Simulation summary

Crystal; System; experiment; Theory; Calculated smallest direct gap [eV]
cuprite cuprous oxide; -1.5% biaxial strain in the (001) plane; unstrained Cu2O (cuprite, Pn-3m): band gap 2.1 eV; PBE; 0.550
wurtzite cadmium selenide; +0.75% shear strain between [11-20] and [1-100]; unstrained CdSe (wurtzite, P63mc): band gap 1.73 eV (at Γ); HSEsol; 1.590